Simulation summary

When K₂WBr₂Cl₄ (I4/m) is calculated with r²SCAN+U+rVV10, the bulk elastic modulus is 18 GPa.

When Zr$_{2}$Zn$_{2}$Ga (P4/mbm) is calculated with r²SCAN, the Zr 4d electron count per atom (filled states) is 3.3, the centre of gravity of the occupied Zr 4d states with respect to the Fermi energy is -1.89 eV, the Zn 3d electron count per atom (filled states) is 9.9, the centre of gravity of the occupied Zn 3d states with respect to the Fermi energy is -7.61 eV, the Ga 4s electron count per atom (filled states) is 1.3 and the centre of gravity of the occupied Ga 4s states with respect to the Fermi energy is -7.09 eV.

When Sc7Mg2 (P-31m) is calculated with r²SCAN, the C$_{abs}$/V of a small sphere in water (400–700 nm) is 23 μm²/μm³ and the C$_{abs}$/V of a small sphere in water (700–1350 nm) is 5.7 μm²/μm³.

We ran r²SCAN on Y$_{2}$PtAl$_{3}$ (P6$_{3}$/mmc) and found that its Fermi-level density of states g(E$_{F}$) in the presence of SOC is 0.76 per eV per atom and its atomisation energy per atom including spin-orbit effects is 4.88 eV/atom.

When Hf4Fe2In3Sn2 (P2/m) is calculated with r²SCAN, the ⟨V$_{Bader}$⟩(Hf) is 15.8 Å³, the ⟨V$_{Bader}$⟩(Fe) is 16.5 Å³, the ⟨V$_{Bader}$⟩(In) is 24.2 Å³ and the ⟨V$_{Bader}$⟩(Sn) is 26.3 Å³.

We ran r²SCAN on CaAuSn (Pnma) and found that its position of the reflectivity dip is 620 nm and its reflectance at the local minimum of the reflection spectrum is 47 %.

When La3Ag8Al3 (C2/m) is calculated with r²SCAN, the average La Bader charge is 1.51 e, the average Ag Bader charge is -0.86 e and the average Al Bader charge is 0.77 e.

When CaPt$_{4}$Si$_{2}$ (P4$_{2}$/mnm) is calculated with r²SCAN, the average Ca Bader charge is 1.43 e, the average Pt Bader charge is -0.90 e and the average Si Bader charge is 1.09 e.

When Ag$_{2}$CuPO$_{4}$ (P1) is calculated with r²SCAN, the average Ag Bader charge is 0.60 e, the average Cu Bader charge is 0.85 e, the average P Bader charge is 3.85 e and the average O Bader charge is -1.47 e.

When Rb2CoFeS4 (Fddd) is calculated with r²SCAN+rVV10, the net magnetization is 0.1 μB/atom.

When ZrTaAl6 (P4/mmm) is calculated with r²SCAN, the 11 component of the elastic stiffness tensor in Voigt notation is 236 GPa, the 12 component of the elastic stiffness tensor in Voigt notation is 97.3 GPa, the 13 component of the elastic stiffness tensor in Voigt notation is 49.7 GPa, the 33 component of the elastic stiffness tensor in Voigt notation is 259 GPa, the 44 component of the elastic stiffness tensor in Voigt notation is 110 GPa and the 66 component of the elastic stiffness tensor in Voigt notation is 145 GPa.

When La$_{3}$Au$_{4}$Zn$_{2}$ (C2/m) is calculated with r²SCAN, the imaginary dielectric function ε$_{2}$ (interband only) at 0.5 eV is 81, the imaginary dielectric function ε$_{2}$ (interband only) at 0.75 eV is 62, the imaginary dielectric function ε$_{2}$ (interband only) at 1 eV is 43, the imaginary dielectric function ε$_{2}$ (interband only) at 1.25 eV is 30, the imaginary dielectric function ε$_{2}$ (interband only) at 1.5 eV is 22 and the imaginary dielectric function ε$_{2}$ (interband only) at 2 eV is 9.2.

We ran r²SCAN on the 119Sn Mössbauer spectrum of La$_{2}$Au$_{3}$ZnSn$_{4}$ (P-4m2) and found that its mean isomer shift δ with respect to CaSnO$_{3}$ or SnO$_{2}$ is 1.89 mm/s.

We ran r²SCAN on VPd$_{3}$Pt$_{4}$ (C2/m) and found that its 11 component of the elastic stiffness tensor in Voigt notation is 332 GPa, its 12 component of the elastic stiffness tensor in Voigt notation is 189 GPa, its 13 component of the elastic stiffness tensor in Voigt notation is 157 GPa, its 22 component of the elastic stiffness tensor in Voigt notation is 302 GPa, its 23 component of the elastic stiffness tensor in Voigt notation is 204 GPa and its 33 component of the elastic stiffness tensor in Voigt notation is 331 GPa.

When RbPdSe (C2/m) is calculated with r²SCAN+rVV10, the Rb-site V$_{zz}$ is -2.49 ×10²¹ V/m², the η$_{Q}$(Rb) is 0.01, the modulus of the rubidium nuclear quadrupole coupling e²Qq/h is 8.05 MHz, the highest Rb NQR frequency is 4.03 MHz, the Se-site V$_{zz}$ is -26.3 ×10²¹ V/m² and the η$_{Q}$(Se) is 0.15.

When KSr$_{2}$YBr$_{8}$ (P2/m) is calculated with r²SCAN+rVV10 shifted to the HSE06 gap, the refractive index in the long-wavelength limit is 1.73, the optical permittivity ε$_{opt}$ is 3.01, the RI at 589 nm is 1.77, the Δn(λ → ∞) is 0.027, the birefringence at a wavelength of 589 nm is 0.029 and the V-number is 32.